zinc-blende CdTe [F$\bar{4}$3m, #216], Rh$_{\mathrm{Cd}}$ center; r2SCAN+rVV10; Rh–Te nearest-neighbour bond length for charge +2: 2.58 Å; Rh displacement from the ideal lattice site, charge state +2: 0.01 Å; Rh–Te nearest-neighbour bond length for charge 0: 2.66 Å; Rh displacement from the ideal lattice site, charge state 0: 0.08 Å; Rh–Te nearest-neighbour bond length for charge -1: 2.63 Å; Rh displacement from the ideal lattice site, charge state -1: 0.18 Å